Computed values

[r2SCAN+SOC] BaSr₅Ga₆ (Cm, #8): ΔH_mix relative to BaGa (R3̄m) and SrGa (R3̄m) = 2.897 meV per atom